According to r2SCAN+rVV10, P21/c-phase Hf0.5Zr0.5O2 with 6.25% of cation sites Al, 6.25% of cation sites Gd and 3.12% of O sites vacant to compensate charge (stress-free, one quasi-random Hf14Zr14Al2Gd2O62 cell) (remark: a more distorted form of the stress-free monoclinic phase is lower) has a mean Bader charge of Al of 2.59 e, a mean Bader charge of Hf of 2.71 e, a mean Bader charge of Zr of 2.67 e, a mean Bader charge of Gd of 2.20 e and a mean Bader charge of O of -1.37 e.

According to r2SCAN+rVV10, wurtzite AlN alloyed with Ca and Zr at 8.33% and 8.33% of the cation sites, respectively ((0001) film at -1% biaxial strain, one quasi-random Al40Ca4Zr4N48 cell) has a mean Bader charge of Al of 2.49 e, a mean Bader charge of Ca of 1.43 e, a mean Bader charge of Zr of 2.29 e and a mean Bader charge of N of -2.39 e.